Calculated properties

Task: estimate the r2SCAN result for delafossite CuInO2 (R-3m, rhombohedral).
Answer: r2SCAN electronic dielectric constant 4.99

Task: estimate the r2SCAN+rVV10 result for Cs4P2Se9 (C2/c, monoclinic).
Answer: net magnetization 0.00 μB/atom